DFT results

- rhombohedral Al4C3 in R-3m, Ti on Al's site, site 6c at 0 0 0.13: r2SCAN with HSE06 band edges (remark: further charges may be stable) donor level (0/1+) above Ev 2.04 eV, donor level (0/1+) below Ec 0.12 eV
- AgMgGaSe3 (010) surface in Cm, AgMgGaSe3 termination above AgMgGaSe3, from the bulk band edges: HSE06 electron affinity χ 4.40 eV
- Sr2Si2Se5 in P2_1/c, V(Se), 4e Wyckoff site, (x, y, z) = (0.09, 0.08, 0.94): HSE06 (remark: further charges may be stable) transition level (0/2+) above Ev 0.76 eV, transition level (0/2+) below Ec 2.09 eV, transition level (2-/0) above Ev 2.42 eV, transition level (2-/0) below Ec 0.43 eV
- AgAl5Se8 in P-42m, (100) surface, ending in half a plane of AgAl2 over 2 Se, from the bulk band edges: HSE06 electron affinity χ 4.10 eV
- GaP, As migration by the interstitial mechanism, zinc-blende, charge +1: HSE06 Em (3D) 0.89 eV
- MgCd3Te4 in I-42m, V(Cd), Wyckoff position 4d (0, 0.5, 0.25): r2SCAN+rVV10 with HSE06 band edges (remark: further charges may be stable) transition level (0/2+) above Ev 0.22 eV, transition level (0/2+) below Ec 1.79 eV, double acceptor level (2-/1-) above Ev 0.93 eV, double acceptor level (2-/1-) below Ec 1.08 eV
- LiTbO2 (001) surface in Pnma, Li termination above half a layer of O, O and Tb, from the bulk band edges: HSE06 (remark: 4f levels left out) electron affinity χ -0.31 eV
- LiTa3O8 in C2/c, (22-1) surface, ending in O over O, 2 O, O, O and LiTa3: r²SCAN vertical relaxation of surface oxygen (negative towards the centre of the slab) -0.09 Å
- CdP2 (cadmium diphosphide) in Pna2_1, Si(P), at (0.12, 0.44, 0.35), Wyckoff 4a: DD-RSH-CAM donor level (0/1+) above Ev 0.24 eV, donor level (0/1+) below Ec 1.93 eV, acceptor level (1-/0) above Ev 0.74 eV, acceptor level (1-/0) below Ec 1.43 eV
- Zn3Sb4O6F6 (310) surface in I-43m, F (out of O2F2) termination above O (out of O2F2), Sb, Zn2F2, Sb, OF2 (out of O2F2) and ZnO2, from the bulk band edges: HSE06 electron affinity χ 3.98 eV
- orthorhombic perovskite praseodymium indate, O(i): r2SCAN with HSE06 band edges (remark: 4f levels left out) donor level (0/1+) above Ev 0.77 eV, donor level (0/1+) below Ec 3.43 eV, transition level (2-/0) above Ev 2.28 eV, transition level (2-/0) below Ec 1.92 eV
- Lu5GaS9 in P-1, V(S), Wyckoff 2i, at 0.09 0.98 0.81 in direct coordinates: DD-RSH-CAM (remark: further charges may be stable) double donor level (1+/2+) above Ev 2.13 eV, double donor level (1+/2+) below Ec 1.17 eV, donor level (0/1+) above Ev 2.80 eV, donor level (0/1+) below Ec 0.50 eV
- calcite-type FeBO3 in R-3c, (01-12) surface, ending in half a plane of BO over O, from the bulk band edges: HSE06 electron affinity χ 5.39 eV
- CaCuP2O7 (001) surface in P2_1/c, O termination above Ca: r²SCAN local magnetic moment of the topmost Cu atoms 0.70 μB
- zinc-blende beryllium sulfide in F-43m, Cu(i), growth conditions giving the lowest defect formation energy: r2SCAN with HSE06 band edges (remark: further charges may be stable) defect formation energy with EF halfway between the VBM and CBM 2.52 eV
- MgNH (magnesium imide) in P6/m, V(N), 6j site, fractional coordinates 0.14, 0.63, 0, in equilibrium with the competing phases the host would decompose into: r2SCAN with HSE06 band edges (remark: further charges may be stable) defect formation energy with EF halfway between the VBM and CBM 0.14 eV